Calculated properties

RPBE gives a Pt3Cd2Ge(0001) slab (space group No. 166) an adsorption energy of H by RPBE of -0.13 eV, an adsorption energy of CH3 by RPBE of 0.76 eV and an adsorption energy of H less that of CH3 by RPBE of -0.89 eV. RPBE predicts that a MgHfPd(0 0 1) slab (space group No. 129) has an adsorption energy of H by RPBE of -0.06 eV, an adsorption energy of CO by RPBE of -0.49 eV and an adsorption energy of H less that of CO by RPBE of 0.43 eV. RPBE predicts that the (111) surface of AcRu2B2 (space group Fddd) has an adsorption energy of H by RPBE of -0.74 eV. RPBE predicts that a (2 0 -1) slab of niobium diantimonide (NbSb2) (space group No. 12) has an adsorption energy of H by RPBE of 0.14 eV. RPBE gives a HfTiN2(10-14) slab (space group No. 166) an adsorption energy of H by RPBE of -0.21 eV. RPBE predicts that a PdAg5Cd(0 0 1) slab (space group No. 44) has an adsorption energy of H by RPBE of 0.22 eV. RPBE predicts that a RhIrP(1 1 1) slab (space group No. 216) has an adsorption energy of H by RPBE of -0.13 eV, an adsorption energy of S by RPBE of -0.85 eV and an adsorption energy of H less that of S by RPBE of 0.72 eV. RPBE predicts that a La3Mg3Ni2Au(10-10) slab (space group No. 189) has an adsorption energy of H by RPBE of -0.55 eV, an adsorption energy of N by RPBE of -1.70 eV and an adsorption energy of H less that of N by RPBE of 1.15 eV. RPBE gives the (10-10) surface of CoCuGa3 (space group P3m1) an adsorption energy of H by RPBE of -0.05 eV, an adsorption energy of S by RPBE of -0.79 eV and an adsorption energy of H less that of S by RPBE of 0.74 eV. RPBE gives a ThNiCuGe2(0 0 1) slab (space group No. 129) an adsorption energy of H by RPBE of -0.51 eV, an adsorption energy of CH3 by RPBE of 0.27 eV and an adsorption energy of H less that of CH3 by RPBE of -0.79 eV. RPBE predicts that a Rh2GeBi(1 0 0) slab (space group No. 14) has an adsorption energy of H by RPBE of 0.05 eV, an adsorption energy of CH3 by RPBE of 1.33 eV and an adsorption energy of H less that of CH3 by RPBE of -1.28 eV. RPBE gives the (10-110) surface of Fe5GaSi4 (space group R-3m) an adsorption energy of H by RPBE of -0.17 eV, an adsorption energy of CH3 by RPBE of 1.01 eV and an adsorption energy of H less that of CH3 by RPBE of -1.18 eV.